First-principles data

crystal  space group  functional  remark  magnetization M [μB per atom]
Ni2La5As  P2_1/m  DFT (r2SCAN)  the magnetic order is undecided  0.01
MoBaS3  C2/m  DFT (r2SCAN)  -  0.00
TaTi2GaO8  P2/c  r2SCANh  -  0.00
CrB2  Cmmm  DFT (r2SCAN)  the magnetic order is undecided  0.65